First-principles data

[rev-vdW-DF2//r2SCAN+rVV10] otherwise Cl-covered Si(001)-2×1, reaction GaCl3(g) → GaCl2* + Cl* (dissociative adsorption) at the two atoms of one dimer (bare Si and bare Si), 2.36 nm² cell (remark: not checked against measurements): E_ads of the unreacted molecule (negative = bound) = -1.01 eV, ΔE_rxn from the separated reactants to the product = -2.23 eV
[HSE06-D3(BJ)//r2SCAN+rVV10 with a CCSD(T) cluster correction] α-quartz SiO2(0001) surface with 9.7 geminal OH groups per nm², etch step (*O)2SiF2 + CF2(g) → (*O)SiF2-CF2-*O (CF2 inserting into the Si-O back bond), 1.44 nm² surface cell (remark: not checked against measurements): adsorption energy ΔE_ads of the unreacted species (more negative = more strongly bound) = -0.44 eV, reaction energy ΔE_r (product relative to isolated reactants) = 0.04 eV